According to B3LYP-D4/C-PCM, the transition state in the aqueous cleavage of the Ge-H bond of GeH(GeH3)(OH)-H (a cluster model of germanium) by water (3 further explicit waters, in pure water, direct path with no adduct; at this point: Ge-O forms, Ge-H breaks and 3 H transfers) has a d(Ge–H) for the bond to the leaving group of 1.796 angstrom, a magnitude of the imaginary frequency ν‡ of 777 1/cm, a r(Ge–O, forming) of 1.868 angstrom and an angle of the bond being formed to the leaving-group bond of 84 degrees.
According to B3LYP-D4/C-PCM, the second transition state in the aqueous cleavage of the Ge-H bond of GeH(GeH3)2-H (a cluster model of germanium) by OH⁻ (1 further explicit water, etchant at 1 mol/L, direct path with no adduct; at this point: H transfer) has a d(Ge–H) for the bond to the leaving group of 3.351 angstrom and a magnitude of the imaginary frequency ν‡ of 1351 1/cm.
At the B3LYP-D4/C-PCM level, the second intermediate in the aqueous cleavage of the Ge-H bond of GeH3-H by OH⁻ (3 further explicit waters, etchant at 1 mol/L, associative path; at this point: with the bond broken and a new group on the center) shows a d(Ge–H) for the bond to the leaving group of 3.570 angstrom, a new Ge–O bond length of 1.817 angstrom and an angle between the newly bound group and the leaving group at the reaction center of 40 degrees.
According to B3LYP-D4/C-PCM, the transition state in the aqueous cleavage of the Ge-H bond of Ge(SiH3)3-H (a cluster model of SiGe) by HF2⁻ (3 further explicit waters, etchant at 1 mol/L, direct path with no adduct; at this point: Ge-F forms, Ge-H breaks and H transfer) has a d(Ge–H) for the bond to the leaving group of 1.953 angstrom, a magnitude of the imaginary frequency ν‡ of 435 1/cm, a r(Ge–F, forming) of 2.014 angstrom and an angle of the bond being formed to the leaving-group bond of 177 degrees.
According to B3LYP-D4/C-PCM, the transition state in the aqueous cleavage of the Ge-H bond of GeH(GeH3)2-H (a cluster model of germanium) by water (6 further explicit waters, in pure water, direct path with no adduct; at this point: Ge-O forms, Ge-H breaks and H transfer) has a d(Ge–H) for the bond to the leaving group of 2.134 angstrom, a magnitude of the imaginary frequency ν‡ of 397 1/cm, a r(Ge–O, forming) of 2.091 angstrom and an angle of the bond being formed to the leaving-group bond of 171 degrees.
At the B3LYP-D4/C-PCM level, the transition state in the aqueous oxidation of the Ge-H bond of GeH(SiH3)2-H (a cluster model of SiGe) by peracetic acid (3 further explicit waters, etchant at 1 mol/L, one-step oxidation; at this point: Ge-O forms, H-O forms, Ge-H breaks, O-O breaks and 2 H transfers) shows a d(Ge–H) for the bond to the leaving group of 1.638 angstrom, a magnitude of the imaginary frequency ν‡ of 776 1/cm, a r(Ge–O, forming) of 3.015 angstrom and an angle of the bond being formed to the leaving-group bond of 5 degrees.
According to ωB97X-D3(BJ), gaseous GeH2I2 (name: diiodogermane) has a Ge–H interatomic distance (central atom to ligand) of 1.526 angstrom, a Ge–I interatomic distance (central atom to ligand) of 2.477 angstrom, a ∠H–Ge–H of 113 degrees, a minimum H-Ge-I angle of 108 degrees, a widest angle at germanium between Ge–H and Ge–I bonds of 109 degrees and a ∠I–Ge–I of 109 degrees.
According to B3LYP-D4/C-PCM, the first transition state in the aqueous cleavage of the Ge-H bond of GeH(GeH3)2-H (a cluster model of germanium) by water (helped by ethylenediamine) (3 further explicit waters, etchant at 1 mol/L, associative path; at this point: Ge-O forms) has a d(Ge–H) for the bond to the leaving group of 1.539 angstrom, a magnitude of the imaginary frequency ν‡ of 100 1/cm, a r(Ge–O, forming) of 2.347 angstrom and an angle of the bond being formed to the leaving-group bond of 80 degrees.
According to B3LYP-D4/C-PCM, the first transition state in the aqueous cleavage of the Ge-H bond of Ge(GeH3)(OH)2-H (a cluster model of germanium) by water (3 further explicit waters, in pure water, associative path; at this point: Ge-O forms and 2 H transfers) has a d(Ge–H) for the bond to the leaving group of 1.542 angstrom, a magnitude of the imaginary frequency ν‡ of 677 1/cm, a r(Ge–O, forming) of 2.049 angstrom and an angle of the bond being formed to the leaving-group bond of 89 degrees.
At the B3LYP-D4/C-PCM level, the transition state in the aqueous cleavage of the Ge-H bond of GeH(GeH3)2-H (a cluster model of germanium) by F⁻ (2 further explicit waters, etchant at 1 mol/L, direct path with no adduct; at this point: Ge-F forms, Ge-H breaks and H transfer) shows a d(Ge–H) for the bond to the leaving group of 2.175 angstrom, a magnitude of the imaginary frequency ν‡ of 485 1/cm, a r(Ge–F, forming) of 1.889 angstrom and an angle of the bond being formed to the leaving-group bond of 175 degrees.
At the B3LYP-D4/C-PCM level, the second intermediate in the aqueous cleavage of the Ge-H bond of Ge(OH)3-H by OH⁻ (3 further explicit waters, etchant at 1 mol/L, associative path; at this point: with the bond broken and a new group on the center) shows a d(Ge–H) for the bond to the leaving group of 4.264 angstrom.
According to ωB97X-D3(BJ), the pre-reaction complex of the gas-phase insertion GeH4 + GeH2 → GeH3GeH3 (singlet state) has a r_Ge–H (bond cleaved in the reaction) of 1.61 angstrom, a Mayer bond order of the Ge–H bond broken in the reaction of 0.64, a Ge–Ge distance (bond formed in the reaction) of 2.97 angstrom, a Ge–Ge Mayer bond order (bond formed in the reaction) of 0.33, a Ge–H separation for the bond created by the reaction of 1.82 angstrom and a Mayer bond order of the Ge–H bond formed in the reaction of 0.32.